DFT results

Sn3SeTe2 (space group P-3m1), -0.5% uniaxial strain along [0001]
functional: LAK
volume: 32.9 Å³/atom

Ti2ReSSe5 (space group Cm, no. 8)
functional: r2SCAN+D3(BJ)
density: 6.366 g/cm³
mean distance to the nearest neighbour: 2.456 Å
lattice constant a: 5.807 Å
lattice constant b: 10.10 Å
lattice constant c: 6.575 Å
β of the conventional cell: 106.5 °

RbYbS2 (space group P63/mmc, no. 194)
functional: r2SCANh
remark: 4f levels left out
theoretical band gap: 3.33 eV

Pt4Te (space group P-421c)
functional: DFT-LDA
remark: doubtful: it includes the strain energy of another functional's geometry
energy of formation: 0.19 eV/atom

MgZnMo2P4 (space group P-3m1, no. 164)
functional: AM05
volume: 15.6 Å³/atom

MgSc2Se4 (space group P-42m, no. 111)
functional: GGA-PBEsol
elastic Debye temperature: 171.7 K

ScHf5N4 (space group C2/m, no. 12)
functional: PET-OMat-S (machine-learned potential)
energy of formation: -1.50 eV/atom

Sc4SeTe2 (space group R-3m, no. 166), under biaxial strain of -0.5% in the (11-20) plane
functional: GGA-PBEsol
volume: 23.4 Å³/atom

TiWAs (space group P-62m)
functional: MACE-MPA-0 (machine-learned potential)
bulk modulus: 223 GPa

MnCrB8 (space group P2/m, no. 10)
functional: DFT-LDA
net moment: 0.04 μB/atom

HfV3Ga2C2 (space group P3m1, no. 156)
functional: PET-OMAD-S (machine-learned potential)
bulk modulus: 158 GPa

Y2Al3Si2 (space group C2/m, no. 12)
functional: mBEEF
energy of formation: -0.56 eV/atom

CuZrF6 (space group R-3, no. 148)
functional: rev-vdW-DF2
volume: 13.8 Å³/atom

SiGe (space group Pnnm)
functional: r²SCAN
density: 3.921 g/cm³
mean distance to the nearest neighbour: 2.374 Å
lattice constant a: 5.536 Å
lattice constant b: 7.847 Å
lattice constant c: 3.927 Å
mean distance from the Ge site to its 4 nearest neighbours: 2.416 Å

Sr4CaZn (space group P4/mmm, no. 123)
functional: HSE
remark: without LO-TO splitting
top optical phonon: 124 cm-1

Ag2GeSSe2 (space group Cmc21, no. 36)
functional: PET-OMAD-S (machine-learned potential)
lowest optical phonon at the zone centre (negative if imaginary): 28.16 cm⁻¹

SrPdNiGa5 (space group Imm2, no. 44)
functional: PET-OMat-S (machine-learned potential)
volume: 18.6 Å³/atom

Hf3Rh2PdAl3 (space group P-62m, no. 189), under biaxial strain of -2% in the (0001) plane
functional: GGA-PBEsol
remark: doubtful
energy relative to the unstrained cell: 6.069 meV/atom

Au3BiS4 (space group C2/m, no. 12)
functional: PET-OMAD-S (machine-learned potential)
volume: 20.3 Å³/atom

ordered Ba0.75Ca0.25Te (space group P4/mmm, no. 123)
functional: DFT-LDA
volume: 38.4 Å³/atom

CaV2O6 (space group C2/m), -1.5% uniaxial strain along [010]
functional: MS0
remark: doubtful
hole mass (harmonic mean over directions): 3.983 m_e

Pd3SeS5 (space group R3, no. 146), under biaxial strain of +2% in the (0001) plane
functional: r2SCAN+D3(BJ)
strain normal to the (0001) plane: -3.297 %

Pb2PdO3 (space group Immm)
functional: MACE-MPA-0 (machine-learned potential)
remark: without LO-TO splitting
top optical phonon: 497 cm-1

PdPt3Si4 (space group Pm, no. 6)
functional: r²SCAN
density of states within about 0.4 eV of the Fermi level: 0.238 states/eV per atom

ordered Sn0.6Ge0.4 (space group Cm, no. 8), [100]–[010] shear strain: +2.4%
functional: GFN1-xTB (tight binding)
energy relative to the unstrained cell: -0.441 meV/atom
shear stress: -0.279 GPa

B1 BeO
functional: PBE0
theoretical band gap: 11.10 eV
observed: BeO (P63mc): band gap 10.5 eV (300 K, average over anisotropy)

TaPd (space group P4/nmm, no. 129), +2% uniaxial deformation along [100], cell otherwise fixed
functional: MS-PBEl
density of states within about 0.2 eV of the Fermi level: 0.518 states/eV per atom
mean Fermi velocity: 4.664 10⁵ m/s
energy relative to the unstrained cell: 5.499 meV/atom
uniaxial stress, positive in tension: 5.394 GPa

C6Cl4O2 (space group P21/c, no. 14), under biaxial strain of +3% in the (001) plane
functional: SCAN0
theoretical band gap: 3.49 eV

AuPTe (space group Cm, no. 8), +2.4% uniaxial deformation along [010], cell otherwise fixed
functional: HSE
theoretical band gap: 0.00 eV

Hf2NbGa2 (space group P4/mbm, no. 127)
functional: HSE
theoretical band gap: 0.00 eV

Te2SeSO8 (space group Cm), -2.4% uniaxial strain along [100], other dimensions held
functional: GGA-PBEsol
mean electron mass: 0.50 m_e

TaMoAuAl5 (space group Pmm2, no. 25), +1% biaxial strain in (100), no Poisson relaxation
functional: r2SCAN+SOC
density of states within about 0.2 eV of the Fermi level: 0.279 states/eV per atom